Simulation summary

Compound & System & Theory & Remark & Result \\
\hline
amorphous InGaZnO_x (In/Ga/Zn molar ratio 2/3/1) & O atom (bonded to 2 In, 1 Ga and 1 Zn; 2.76 Å from the defect) at an O vacancy holding two H (charge 0; as two H on metals; the missing O was bonded to 1 In and 2 Ga; nearest metals Ga at 2.0 Å, In at 2.1 Å, Ga at 2.5 Å, In at 3.0 Å and Ga at 3.4 Å) & r2SCAN & such values missed their lab check; a learned potential made the glass & ¹⁷O quadrupolar coupling constant C_Q 4.81 MHz; electric field gradient asymmetry parameter 0.25 \\
amorphous In-Ga oxide (In:Ga = 1:5) & O atom (bonded to 3 Ga at 1.85 to 1.98 Å), defect-free, quenched sample 8 & r²SCAN with semicore states & such values missed their lab check; a learned potential made the glass & ¹⁷O quadrupolar coupling constant C_Q 5.25 MHz \\
amorphous InGaZnO_x (In/Ga/Zn molar ratio 1/3/6) & O atom (bonded to 1 In and 3 Zn; 3.65 Å from the defect) at an O vacancy with one H 2.3 Å away (charge -1; as H on metal; the missing O was bonded to 1 Ga and 3 Zn; the metals nearest to the vacant site are Ga at 1.5 Å, Zn at 1.7 Å, Zn at 1.7 Å, Zn at 2.6 Å and In at 3.4 Å) & r2SCAN & such values missed their lab check; a learned potential made the glass; metals trap two of the electrons, and in HSE06 such forms are almost never as stable as charge +1 & ¹⁷O quadrupolar coupling constant C_Q -2.31 MHz; electric field gradient asymmetry parameter 0.06 \\
a-In-Zn-O (cation ratio In:Zn = 1:3) & O atom (bonded to 2 In and 2 Zn; 2.76 Å from the defect) at an O vacancy holding two H (charge +2; as one H on metal and a hydroxyl; the missing O was bonded to 1 In and 3 Zn; nearest metals In at 1.9 Å, Zn at 2.2 Å, Zn at 2.2 Å, Zn at 2.3 Å and In at 3.3 Å) & LAK on r²SCAN geometries & such values missed their lab check; a learned potential made the glass & ¹⁷O quadrupolar coupling constant C_Q -2.19 MHz \\